r²SCAN predicts that a complex of S incorporated on the C sublattice and a vacant C site in 4H-SiC (4H polytype, charge +1, Cs symmetry, atom: the defect's S, with 4 Si as neighbours) has a highest local vibrational mode (LVM) frequency with only this atom allowed to move of 421 1/cm, an Einstein wavenumber along the intermediate principal axis (all other atoms fixed) of 414 1/cm and an Einstein wavenumber along the softest principal axis (all other atoms fixed) of 342 1/cm.

r²SCAN gives a complex of Hf incorporated on the Al sublattice and O incorporated on the N sublattice in wurtzite AlN [P63mc] (charge 0, Cs symmetry, atom: the defect's O, with 3 Al and 1 Hf as neighbours) a highest local vibrational mode (LVM) frequency with only this atom allowed to move of 698 1/cm, an Einstein wavenumber along the intermediate principal axis (all other atoms fixed) of 583 1/cm and an Einstein wavenumber along the softest principal axis (all other atoms fixed) of 413 1/cm.

r²SCAN gives a complex of O incorporated on the As sublattice and Sn incorporated on the Ga sublattice in cubic GaAs (charge 0, C3v symmetry, atom: the defect's O, with 3 Ga as neighbours) a highest local vibrational mode (LVM) frequency with only this atom allowed to move of 391 1/cm, an Einstein wavenumber along the intermediate principal axis (all other atoms fixed) of 390 1/cm and an Einstein wavenumber along the softest principal axis (all other atoms fixed) of 237 1/cm.